Computed values

[r2SCAN on r2SCAN+rVV10 geometries] clean (110) surface of molybdenum, Mo atom (bonded to 6 C, and to Mo of the surface) of intact adsorbed Mo(CO)6, coverage 0.89 × 10¹⁴ cm⁻² (remark: partly dissociated, with a bond stretched by over 18%): ground-state Bader charge of Mo = 1.20 e, QTAIM charge of Mo in the presence of the core hole, including the hole's charge = 0.84 e, adsorbate's uptake of Bader electrons in response to core ionisation (overstates the charge transfer) = 0.98